Calculated properties

Within r2SCAN, ordered Ge2.5Si0.5C2 (space group Imm2) (at a pressure of 3 GPa) is found to have a density of states within about 0.2 eV of the Fermi energy of 0.221 states/eV per atom.